Q: What does LDA give for CoSi (Immm) (+2.25% shear strain between [010] and [001])?
A: The calculated energy gap is 0.00 eV.

Task: estimate the HSE06 result for V4CuGa (Cmmm).
Answer: calculated energy gap 0.00 eV

Task: estimate the DD-RSH-CAM result for Sc2O3 (C2/m) (on the lattice of Ga2O3) (remark: doubtful: a control may not isolate what it is meant to, or may not be quite as described).
Answer: calculated energy gap 6.24 eV
Experiment gives unstrained Sc2O3 (cubic, Ia-3) a band gap of 6.0 eV.

Task: estimate the HSE06 result for Cd2GeSe4 (I-42m).
Answer: calculated energy gap 2.30 eV

Task: estimate the HSE06 result for trigonal MgCdZnO₃ (#164) (uniaxial ε_[0001] = -3%, ε_⊥ = 0).
Answer: calculated energy gap 2.85 eV

Q: What does r2SCAN give for cubic YAg₄Ga (#216)?
A: The calculated energy gap is 0.00 eV.

Task: estimate the LDA result for Heusler TiCu₂Al ((001)-plane biaxial strain: +1.6%, cell clamped out of plane).
Answer: calculated energy gap 0.00 eV

Task: estimate the HSE06 result for Ba2Au2SnSbGe4 (Amm2).
Answer: calculated energy gap 0.00 eV